{"compound": "SiH2(NMe2)2 adsorbed on hydroxylated monoclinic HfO2(-111), with 2.3 terminal OH and 2.3 bridging OH per nm²", "system": "coverage 0.76 per nm², intact", "method": "RPBE-D3//r2SCAN+rVV10", "remark": "not checked against measurements; a bond of the surface opens", "adsorbate binding energy Eb (more negative = stronger binding) [eV]": -1.02}
{"compound": "(10-14) MnCl2", "system": "top Mn atom (originally bonded to 5 Cl) carrying 1 py (py = pyridine), surface unit cell of 1.58 nm²", "method": "r2SCAN+rVV10", "net Bader charge on the Mn atom [e]": 1.44, "total Bader charge of the ligands [e]": 0.08, "outward movement of the Mn atom [angstrom]": 0.31, "bond length from the Mn atom to its nearest bonded surface atom [angstrom]": 2.46, "no. of Mn-surface bonds left": 5}
{"compound": "β-Si3N4(0001) terminated with 6.0 NH2 and 6.0 NH groups per nm²", "system": "reaction N-H* + SiH(NMe2)3 → N-Si(NMe2)3* + H2 (first ligand exchange), surface cell area 1.50 nm²", "method": "ωB97M-V//r2SCAN+rVV10", "remark": "not checked against measurements", "adsorption energy of the reactant before it reacts (negative values mean binding) [eV]": -0.69, "reaction energy from separated reactants to separated products [eV]": -0.78, "E_rxn with the gaseous product still adsorbed, relative to the separated reactants [eV]": -0.27}
{"compound": "two-atom system of uncharged H and I in free space", "system": "b = 0 trajectory on the lowest electronic state found, as a function of relative translational energy", "method": "scalar-relativistic MP2", "remark": "not checked against measurements", "minimum approach distance at an energy of 1000 eV [angstrom]": 0.2083, "minimum approach distance at an energy of 3000 eV [angstrom]": 0.1112}
{"compound": "zinc-blende GaP", "space_group": "F-43m", "system": "Mn on Ga's site, in its lowest form at each charge", "method": "DD-r2SCAN", "remark": "not checked against measurements", "Ω_rel for q = -1 with EF at the valence-band maximum [Å^3]": 3.9, "defect relaxation volume in charge state -1 at EF = E_CBM [Å^3]": 6.8, "dΔE_f/dε for (001) in-plane biaxial strain (positive in tension), q = -1, εF = 0 at the VBM [meV/%]": -25, "strain coefficient of the formation energy for uniaxial stress along [110], tension positive, charge state q = -1, EF = VBM [meV/%]": -12}
{"compound": "a-InGaZnO4 cooled at a rate of 270 × 10¹² K/s", "system": "O atom (bonded to 1 In, 1 Ga and 1 Zn; 3.54 Å from the defect) at interstitial H (charge -1; as H on metal; nearest metals Zn at 1.6 Å, In at 1.8 Å, Zn at 3.0 Å, Ga at 3.2 Å and In at 3.3 Å)", "method": "r2SCAN", "remark": "such values missed their lab check; a learned potential made the glass; usually not the lowest form at this charge; includes a lasting rearrangement of the glass", "¹⁷O quadrupole coupling constant (C_Q) [MHz]": 4.25, "asymmetry parameter η of the electric field gradient tensor": 0.38}
{"compound": "L12 ZrRh3", "space_group": "#221", "system": "r2SCAN lattice parameters and atomic positions", "method": "r2SCAN + Boltzmann transport with a constant mean free path", "remark": "not checked against measurements", "transverse ordinary magnetoresistance Δρ/ρ0 (three-axis mean, B × mean free path = 100 T·nm) [%]": 0.40, "transverse ordinary magnetoresistance Δρ/ρ0 (three-axis mean, B × mean free path = 1000 T·nm) [%]": 18, "longitudinal orbital MR (three-axis average, field × mean free path = 100 T nm) [%]": 0.18, "longitudinal orbital MR (three-axis average, field × mean free path = 1000 T nm) [%]": 3.7}
{"compound": "gaseous SeH(iPr)", "system": "name: hydrido(isopropyl)selenium", "method": "ωB97X-D3(BJ)", "Se Hirshfeld charge [e]": -0.04, "Hirshfeld charge on the terminal H atom bonded to the central Se [e]": 0.04, "net charge on the isopropyl ligand from Hirshfeld population analysis [e]": 0.00}
{"compound": "amorphous InGaZnO_x (In/Ga/Zn molar ratio 10/1/1)", "system": "In atom (neighbours O at 2.13, 2.19, 2.20, 2.24 and 2.26 Å; H at 1.89 Å; nearest metal Ga at 3.23 Å; 1.89 Å from the defect) at an O vacancy holding two H (charge +2; as one H on metal and a hydroxyl; the missing O was bonded to 2 In, 1 Ga and 1 Zn; nearest metals In at 2.1 Å, Zn at 2.2 Å, In at 2.2 Å, Ga at 2.4 Å and Ga at 3.7 Å)", "method": "r2SCAN ΔSCF", "remark": "not checked against measurements; a learned potential made the glass; without the cell's charged background, about 0.2 eV higher per unit of positive charge", "indium 3d core-level binding energy minus its mean value in the film without defects [eV]": 0.22}
{"compound": "0.25 ML O(fcc)/Ir(111)-(2×2)", "system": "F atom (bonded to W; one of 4 alike) of intact adsorbed WF6, 0.98 nm⁻² coverage", "method": "r2SCAN ΔSCF on r2SCAN+rVV10 geometries", "remark": "not checked against measurements; partly dissociated, with a bond stretched by over 18%; a bond of the surface opens", "chemical shift of the fluorine 1s binding energy relative to fluorine bonded to tungsten in WF6 vapour, corrected by adding the work function of the adsorbate-free surface [eV]": -4.29, "ΔBE_initial(F 1s) vs. F bonded to W in WF6(g), with Φ of the adsorbate-free surface added [eV]": -2.25, "final-state component ΔE_final of the F 1s shift from F bonded to W in WF6 gas, after addition of the work function of the surface without adsorbate [eV]": -2.04}
{"compound": "PtCd", "space_group": "P4/mmm", "system": "(100) top surface, current in that plane and perpendicular to [010], single crystal with fully diffuse surfaces", "method": "r2SCAN + a Boltzmann size-effect model", "remark": "not checked against measurements; its bulk resistivity comes from a calculation that missed its lab check", "295 K resistivity of a square nanowire, 5 nm × 5 nm cross-section [micro-ohm cm]": 21.9, "295 K resistivity of a square nanowire, 10 nm × 10 nm cross-section [micro-ohm cm]": 12.3, "295 K resistivity of a square nanowire, 20 nm × 20 nm cross-section [micro-ohm cm]": 7.44}
{"compound": "the 180° domain wall on (21-30) in wurtzite Zn0.583Mg0.417O", "system": "an IDB* with a kink every 2½ cells, whose step moves those kinks, one random arrangement of 216 sites", "method": "LDA on r2SCAN+rVV10 geometries", "remark": "not checked against measurements", "domain wall formation energy (DWE) [mJ/m²]": 193}
{"compound": "clean C54-TiSi2(001) surface", "system": "tetrakis(dimethylamido)hafnium adsorbed on a full inhibitor layer of butanethiol (bound by BuSH → C4H9S* + H*; 5.1 per nm²), 1.57 nm² surface unit cell, gas-phase pressure of 10 Pa", "method": "transition-state theory on r2SCAN+rVV10", "remark": "not checked against measurements; the slab has a lower form; with estimated vibrations", "log10 of the equilibrium site occupancy (fraction of sites) by the intact molecule at 250 °C, neglecting reactions": -10.5}
{"compound": "surface decomposition of SiHF3* to SiHF2* + F* on the Si termination of Mo3Si(110)", "method": "harmonic transition-state theory on rev-vdW-DF2", "remark": "this method missed its lab check on barriers", "200 °C forward rate constant, log10(k/s⁻¹)": 5.8, "300 °C forward rate constant, log10(k/s⁻¹)": 7.1, "400 °C forward rate constant, log10(k/s⁻¹)": 8.0, "log10 of the site-normalized backward rate constant in s⁻¹ at unit coverages, 300 °C": 6.9, "log10 of the reactive sticking probability at 300 °C": -2.9}
{"compound": "fragmentation of BHN(C(CH3)(NCH(CH3)2))(CH(CH3)2) adsorbed on Co(0001) into the surface species BH and N,N'-diisopropylacetamidinate", "system": "iPr-amd: N,N'-diisopropylacetamidinate", "method": "RPBE//rev-vdW-DF2", "remark": "not checked against measurements", "ΔEr (each adsorbed species calculated separately) [eV]": 0.99}
{"compound": "silanol-terminated SiO2 (α-cristobalite, (101) face) with 4.9 single ≡Si–OH sites per nm²", "system": "C atom (in a molecule with no bond to the surface; bonded to N and 3 C; one of 2 alike) of intact adsorbed SiH2(NHtBu)2, 0.61 nm⁻² coverage", "method": "r2SCAN on r2SCAN+rVV10 geometries", "Bader effective charge of carbon in the ground state [e]": 0.37, "Bader charge on C in the core-hole state, including the charge of the hole [e]": -0.71, "adsorbate Bader electron gain in the core-hole state (overstates charge transfer)": 0.07}
{"compound": "second transition state in the aqueous cleavage of the Ge-F bond of Ge(OH)3-F by H3PO4", "system": "3 further explicit waters, etchant at 1 mol/L, associative path; at this point: Ge-F breaks and H transfer", "method": "B3LYP-D4/C-PCM", "Ge–F distance to the leaving group [angstrom]": 2.468, "imag. freq. (abs. value) [1/cm]": 142}
{"compound": "Mo(CO)6* + O* → Mo(CO)5* + CO2* step on the (111) surface of Mo", "method": "optB88-vdW//rev-vdW-DF2", "remark": "the same calculation in rev-vdW-DF2 missed its lab check; a lower minimum lies just before the saddle", "Ea relative to separately adsorbed reactants [eV]": 1.34}
{"compound": "NaCl-type Al0.67Sc0.33N with magnesium substituting for 18.8% of the cations and charge-balancing vacancies at 6.25% of the nitrogen positions", "system": "0 GPa, Al23Sc16Mg9N45 quasirandom supercell, single configuration", "method": "r2SCAN+rVV10", "cell volume per cation [Å^3]": 19.75}
{"compound": "amorphous InGaZnO_x (In/Ga/Zn molar ratio 1/2/1)", "system": "O atom (of a hydroxyl; neighbours Zn at 1.94 Å (which has 4 O), Ga at 1.96 Å (5 O), Zn at 2.23 Å (5 O); H at 0.978 Å; 0.98 Å from the defect) at interstitial H (charge +1; as a hydroxyl; nearest metals Ga at 2.3 Å, Zn at 2.4 Å, Ga at 2.5 Å, Zn at 2.7 Å and Ga at 2.9 Å)", "method": "r2SCAN", "remark": "not checked against measurements; a learned potential made the glass; without the cell's charged background, about 0.2 eV higher per unit of positive charge; with the core hole its sign may differ", "O 1s BE shift (initial state only) vs. mean O BE of the defect-free film [eV]": 1.25, "initial-state O 1s core-level binding energy shift relative to the same atom in the defect-free structure [eV]": 1.80}
{"compound": "F on O's site in amorphous In-Ga-Zn oxide (In:Ga:Zn = 2:1:1)", "system": "charge +1, as a fluoride ion, with F bonded to Ga at 2.02 Å, In at 2.16 Å, In at 2.34 Å", "method": "r2SCAN", "remark": "a learned potential made the glass", "harmonic frequency of the defect's highest localized mode with the host clamped [1/cm]": 379, "QTAIM charge of that F atom [e]": -0.79}
{"compound": "SiH3N(C(CH3)(NCH3))(CH3) adsorbed on Sc/Si-terminated ScSi(010) (axes c < a < b)", "method": "rev-vdW-DF2", "remark": "this method missed its lab check on binding energies", "adsorption free energy in the harmonic approximation at 200 °C and 10 Pa [eV]": -0.82, "adsorption free energy in the harmonic approximation at 300 °C and 10 Pa [eV]": -0.50, "adsorption free energy in the harmonic approximation at 400 °C and 10 Pa [eV]": -0.17}
{"compound": "otherwise H-passivated (110) surface of Si", "system": "band of the Si-H stretch of SiH3 bonded to Si (one mode per cell) at the reacting site before the step SiH3* → SiH* + H2(g) (at two bonded surface atoms (Si-SiH3 and Si-H)), 1.3 nm² supercell", "method": "rev-vdW-DF2", "harmonic wavenumber [1/cm]": 2175}
{"compound": "SiF2CH3 adsorbed on Ru(0001)", "method": "r2SCAN+rVV10//rev-vdW-DF2", "remark": "the same calculation in rev-vdW-DF2 missed its lab check", "formation energy referenced to gas-phase CH4, SiH4, HF and H2 [eV]": -3.92}
{"compound": "the reaction CCHNC* → CHC* + CN* on Ni(111)", "method": "RPBE//rev-vdW-DF2", "remark": "not checked against measurements", "ΔEr (each adsorbed species calculated separately) [eV]": 0.20}
{"compound": "amorphous Al2O3 with 7.2×10¹⁴ OH/cm²", "system": "reaction O-H* + WF6 → O-WF5* + HF at a full inhibitor layer of aniline (bound by aniline + OH* → C6H6N* + H2O; 4.5 per nm²), less one molecule per cell,, 1.11 nm² surface unit cell", "method": "HSE06-D3(BJ)//r2SCAN+rVV10", "remark": "not checked against measurements; from a constrained structure, not a true saddle; one patch of a glass that a learned potential made; the slab has a lower form; the true top may be higher", "saddle-point energy relative to the isolated reactants [eV]": 1.19, "activation energy from the adsorbed state [eV]": 1.93, "inhibitor-induced shift in transition-state energy (inhibited minus uninhibited surface, each at its best site) [eV]": 1.89}
{"compound": "O at the Σ3 [1-10] symmetric tilt grain boundary with (111) boundary plane in bcc W", "system": "solute in interstitial positions, 1.44 per nm² of boundary area", "method": "PBEsol + Landauer transport", "remark": "the same calculation in r2SCAN missed its lab check on pure metals' clean boundaries; may not be converged", "solute-induced increase in specific grain boundary resistance [fΩ m²]": -0.13, "RA [fΩ m²]": 1.28, "average reflection probability R [%]": 54.3, "areal Landauer conductance [×10¹⁵ S/m²]": 0.4247}
{"compound": "IrBr⁺ + CO + 2e⁻ channel in electron ionization of gas-phase IrBr(CO)", "method": "ωB97M-V//ωB97X-D3(BJ)", "remark": "not checked against measurements", "minimum energy thermochemically required for the reaction at 0 K [eV]": 11.23}
{"compound": "planar-constrained hexagonal h-Al0.75Sc0.25N with 8.33% of the cations replaced by La", "system": "in-plane cell vectors of the wurtzite phase's (0001) plane scaled by -2% biaxial strain, one special quasi-random Al32Sc12La4N48 cell", "method": "r2SCAN+rVV10", "effective coordination number of Al": 3.3, "d_mean(Al), bond length [angstrom]": 1.817, "effective coordination number of La": 3.8, "d_mean(La), bond length [angstrom]": 2.250, "effective coordination number of Sc": 3.8, "d_mean(Sc), bond length [angstrom]": 2.022}
{"compound": "the aqueous reaction HCl + SiF(OH)2(OSiH3) → SiH3(OH) + SiFCl(OH)2", "system": "undissociated molecules at 1 mol/L in pure water, no explicit solvent", "method": "LC-ωPBE-D3(BJ)/SMD//B3LYP-D4", "remark": "checked against only a few measurements", "Gibbs free energy of reaction at 25 °C [kJ mol⁻¹]": 20.5}
{"compound": "Si monovacancy near the interface between Si3N4 and Si(001)", "system": "Δz = 3.8 Å into Si from interface 2, site with coordination 4 (all Si)", "method": "r2SCAN", "remark": "one site in one model; includes a wider rearrangement of the stack; not converged with the cell's size; the same calculation in HSE06 missed its lab check", "effective U for charge state 0 [eV]": 0.67}
{"compound": "NiSi(010) (clean surface, Pnma indexing, b = shortest axis)", "system": "C atom (bonded to 2 O and C, and to Si of the surface) of intact adsorbed CF3COOH, 0.89 nm⁻² coverage", "method": "PBEsol ΔSCF on r2SCAN+rVV10 geometries", "remark": "not checked against measurements; the thin slab distorts; the surface is metastable, as it has a lower form; at best metastable, as a reacted form is lower", "C 1s binding energy shift with respect to C bound to 2 O and another C in gaseous CF3COOH (adsorbate-free surface's work function added) [eV]": -4.19}